Compound & Space group & Case & Functional & Remark & Vertical emission energy for recombination of a valence band hole with the defect in charge state +1 [eV] & Vertical valence-band-to-defect transition energy, initial charge +2 [eV] \\
\hline
monoclinic HfO₂ & P2₁/c, monoclinic & vacancy-fluorine pair (V_{O}–F_{O}), 3-fold Hf-coordinated O site (mean distance 2.08 Å) and 3-fold Hf-coordinated O site (mean distance 2.08 Å), total magnetic moment 1 μB for q = +2 and 0 μB for q = +1, metastable configuration for q = +1 & DFT (r2SCAN) & the pair isn't bound at some charges; the host also self-traps holes; such energies were too low in their lab check & 2.17 & 4.14 \\